{"formula": "splitting of HCOOH* into co-products HCO* and OH* on the (111) face of copper", "xc": "rev-vdW-DF2", "breaking C-O bond distance at the TS [Å]": 1.84, "TS imaginary mode frequency with a frozen slab (absolute value) [cm⁻¹]": 269, "total net Bader charge of the adsorbed species in the TS geometry [e]": -0.72, "E_ZPE(TS) − E_ZPE(IS) [eV]": -0.09}
{"formula": "dissociation step CH2C(CH2)CH2O(ad) → C(CH2)3(ad) + O(ad) on the Ru(10-15) facet", "case": "tmm: trimethylenemethane", "xc": "rev-vdW-DF2", "breaking C-O bond distance at the TS [Å]": 2.04, "TS imaginary mode frequency with a frozen slab (absolute value) [cm⁻¹]": 243, "total net Bader charge of the adsorbed species in the TS geometry [e]": -1.08, "E_ZPE(TS) − E_ZPE(IS) [eV]": -0.09}
{"formula": "CO(ad) → C(ad) + O(ad) on Rh(111) (CO precoverage: 9.9 nm⁻²)", "case": "cell cross-section 1.01 nm^2", "xc": "rev-vdW-DF2", "breaking C-O bond distance at the TS [Å]": 1.86, "TS imaginary mode frequency with a frozen slab (absolute value) [cm⁻¹]": 386, "total net Bader charge of the adsorbed species in the TS geometry [e]": -0.81, "E_ZPE(TS) − E_ZPE(IS) [eV]": -0.10}
{"formula": "the reaction cyclo[C(CH2CH3)CHCH(O)CHCHCH]* → PhEt* + O* on Mo(111)", "case": "PhEt: ethylbenzene", "xc": "rev-vdW-DF2", "breaking C-O bond distance at the TS [Å]": 1.65, "TS imaginary mode frequency with a frozen slab (absolute value) [cm⁻¹]": 194, "total net Bader charge of the adsorbed species in the TS geometry [e]": -1.72, "E_ZPE(TS) − E_ZPE(IS) [eV]": 0.00}
{"formula": "the reaction CH3CH(CH3)O* → CH3CHCH3* + O* on Al-terminated Al3Ti(110)", "xc": "rev-vdW-DF2", "remark": "the barrier may be too low, as DFT didn't follow the whole path", "breaking C-O bond distance at the TS [Å]": 2.17, "TS imaginary mode frequency with a frozen slab (absolute value) [cm⁻¹]": 197, "total net Bader charge of the adsorbed species in the TS geometry [e]": -1.34, "E_ZPE(TS) − E_ZPE(IS) [eV]": -0.13}
{"formula": "the reaction COOH* → CO* + OH* on Co/Si-terminated CoSi(100)", "xc": "rev-vdW-DF2", "remark": "the saddle is mainly another motion than the bond's breaking", "breaking C-O bond distance at the TS [Å]": 1.43, "TS imaginary mode frequency with a frozen slab (absolute value) [cm⁻¹]": 71, "total net Bader charge of the adsorbed species in the TS geometry [e]": -0.44, "E_ZPE(TS) − E_ZPE(IS) [eV]": -0.05}
{"formula": "the reaction CH2CH(O)CH2NC* → CH2CHCH2NC* + O* on Ni-terminated δ-Ni2Si(100) (axes b < a < c)", "xc": "rev-vdW-DF2", "breaking C-O bond distance at the TS [Å]": 1.93, "TS imaginary mode frequency with a frozen slab (absolute value) [cm⁻¹]": 432, "total net Bader charge of the adsorbed species in the TS geometry [e]": -1.28, "E_ZPE(TS) − E_ZPE(IS) [eV]": -0.06}
{"formula": "CH3C(CH3)O_ad → CH3CCH3_ad + O_ad on Al-terminated γ-TiAl (110)", "xc": "rev-vdW-DF2", "breaking C-O bond distance at the TS [Å]": 2.10, "TS imaginary mode frequency with a frozen slab (absolute value) [cm⁻¹]": 151, "total net Bader charge of the adsorbed species in the TS geometry [e]": -1.78, "E_ZPE(TS) − E_ZPE(IS) [eV]": -0.08}
{"formula": "CH2OH* → CH2* + OH* on Si-terminated TaSi2(10-12)", "xc": "rev-vdW-DF2", "breaking C-O bond distance at the TS [Å]": 1.84, "TS imaginary mode frequency with a frozen slab (absolute value) [cm⁻¹]": 364, "total net Bader charge of the adsorbed species in the TS geometry [e]": -0.85, "E_ZPE(TS) − E_ZPE(IS) [eV]": -0.08}
{"formula": "surface reaction CO* → C* + O* over the Al-terminated (110) plane of Al3Ta", "xc": "rev-vdW-DF2", "breaking C-O bond distance at the TS [Å]": 1.84, "TS imaginary mode frequency with a frozen slab (absolute value) [cm⁻¹]": 431, "total net Bader charge of the adsorbed species in the TS geometry [e]": -3.12, "E_ZPE(TS) − E_ZPE(IS) [eV]": -0.06}
{"formula": "*CH3O → *CH3 + *O on C54-TiSi2(111) (Si-terminated)", "xc": "rev-vdW-DF2", "breaking C-O bond distance at the TS [Å]": 2.06, "TS imaginary mode frequency with a frozen slab (absolute value) [cm⁻¹]": 501, "total net Bader charge of the adsorbed species in the TS geometry [e]": -1.17, "E_ZPE(TS) − E_ZPE(IS) [eV]": -0.13}
{"formula": "CH2OH* → CH2* + OH* on Al/Ir-terminated IrAl(110)", "xc": "rev-vdW-DF2", "breaking C-O bond distance at the TS [Å]": 2.05, "TS imaginary mode frequency with a frozen slab (absolute value) [cm⁻¹]": 289, "total net Bader charge of the adsorbed species in the TS geometry [e]": -0.67, "E_ZPE(TS) − E_ZPE(IS) [eV]": -0.09}
{"formula": "fragmentation of surface-bound COOH into surface-bound CO and OH on the silicon-terminated (10-11) face of MoSi2 in its hexagonal form", "xc": "rev-vdW-DF2", "breaking C-O bond distance at the TS [Å]": 1.55, "TS imaginary mode frequency with a frozen slab (absolute value) [cm⁻¹]": 183, "total net Bader charge of the adsorbed species in the TS geometry [e]": -1.12, "E_ZPE(TS) − E_ZPE(IS) [eV]": -0.07}
{"formula": "CCHCH(O)CHC* dissociation to CCHCHCHC* + O* at the (111) surface of iridium", "xc": "rev-vdW-DF2", "breaking C-O bond distance at the TS [Å]": 2.01, "TS imaginary mode frequency with a frozen slab (absolute value) [cm⁻¹]": 325, "total net Bader charge of the adsorbed species in the TS geometry [e]": -1.12, "E_ZPE(TS) − E_ZPE(IS) [eV]": -0.04}
{"formula": "reaction CH3CH(CH3)NC(CH3)(O)NCH(CH3)CH3* → iPr-amd* + O* on Co(0001)", "case": "iPr-amd: N,N'-diisopropylacetamidinate", "xc": "rev-vdW-DF2", "breaking C-O bond distance at the TS [Å]": 1.68, "TS imaginary mode frequency with a frozen slab (absolute value) [cm⁻¹]": 381, "total net Bader charge of the adsorbed species in the TS geometry [e]": -1.24, "E_ZPE(TS) − E_ZPE(IS) [eV]": -0.03}
{"formula": "CHCHO* dissociation to C2H2* + O* at the (111) surface of nickel", "xc": "rev-vdW-DF2", "breaking C-O bond distance at the TS [Å]": 1.77, "TS imaginary mode frequency with a frozen slab (absolute value) [cm⁻¹]": 421, "total net Bader charge of the adsorbed species in the TS geometry [e]": -1.10, "E_ZPE(TS) − E_ZPE(IS) [eV]": -0.07}
{"formula": "dissociation of adsorbed HCHO into CH2* and O* on Si-terminated NbSi2(10-12)", "xc": "rev-vdW-DF2", "remark": "the surface itself rearranges", "breaking C-O bond distance at the TS [Å]": 1.77, "TS imaginary mode frequency with a frozen slab (absolute value) [cm⁻¹]": 499, "total net Bader charge of the adsorbed species in the TS geometry [e]": -1.44, "E_ZPE(TS) − E_ZPE(IS) [eV]": -0.11}
{"formula": "reaction CH3O(a) → CH3(a) + O(a) on IrSi(011), Si termination, b < a < c axis convention", "xc": "rev-vdW-DF2", "breaking C-O bond distance at the TS [Å]": 2.04, "TS imaginary mode frequency with a frozen slab (absolute value) [cm⁻¹]": 502, "total net Bader charge of the adsorbed species in the TS geometry [e]": -1.08, "E_ZPE(TS) − E_ZPE(IS) [eV]": -0.12}
{"formula": "CHOH* → CH* + OH* on Si-terminated NiSi2(111)", "xc": "rev-vdW-DF2", "breaking C-O bond distance at the TS [Å]": 1.93, "TS imaginary mode frequency with a frozen slab (absolute value) [cm⁻¹]": 390, "total net Bader charge of the adsorbed species in the TS geometry [e]": -1.32, "E_ZPE(TS) − E_ZPE(IS) [eV]": -0.07}
{"formula": "oxygen transfer from adsorbed HCO to the N-terminated ε-TaN(10-11) surface to form adsorbed CH", "xc": "rev-vdW-DF2", "breaking C-O bond distance at the TS [Å]": 2.01, "TS imaginary mode frequency with a frozen slab (absolute value) [cm⁻¹]": 483, "total net Bader charge of the adsorbed species in the TS geometry [e]": -1.71, "E_ZPE(TS) − E_ZPE(IS) [eV]": -0.08}
{"formula": "CH3N(CH3)CHCH(CH3)O* → CH3CHCHN(CH3)CH3* + O* on Ni/Si-terminated NiSi(111)", "xc": "rev-vdW-DF2", "breaking C-O bond distance at the TS [Å]": 1.84, "TS imaginary mode frequency with a frozen slab (absolute value) [cm⁻¹]": 508, "total net Bader charge of the adsorbed species in the TS geometry [e]": -1.44, "E_ZPE(TS) − E_ZPE(IS) [eV]": -0.08}
{"formula": "splitting of surface-bound CO2 into surface-bound CO and one oxygen adatom on the (001) face of beta-Mo2N terminated by molybdenum and nitrogen", "xc": "rev-vdW-DF2", "remark": "the barrier may be too low, as DFT didn't follow the whole path", "breaking C-O bond distance at the TS [Å]": 2.06, "TS imaginary mode frequency with a frozen slab (absolute value) [cm⁻¹]": 158, "total net Bader charge of the adsorbed species in the TS geometry [e]": -1.46, "E_ZPE(TS) − E_ZPE(IS) [eV]": -0.05}
{"formula": "elementary step CH3OH* → CH3* + OH* on Si-terminated RhSi(011) in the MnP structure (b < a < c setting)", "xc": "rev-vdW-DF2", "remark": "a structure isn't fully relaxed", "breaking C-O bond distance at the TS [Å]": 2.17, "TS imaginary mode frequency with a frozen slab (absolute value) [cm⁻¹]": 367, "total net Bader charge of the adsorbed species in the TS geometry [e]": -0.52, "E_ZPE(TS) − E_ZPE(IS) [eV]": -0.14}
{"formula": "CH3C(CH)O* → CH3CCH* + O* on Al/Co-terminated CoAl(110)", "xc": "rev-vdW-DF2", "breaking C-O bond distance at the TS [Å]": 1.80, "TS imaginary mode frequency with a frozen slab (absolute value) [cm⁻¹]": 398, "total net Bader charge of the adsorbed species in the TS geometry [e]": -1.86, "E_ZPE(TS) − E_ZPE(IS) [eV]": -0.07}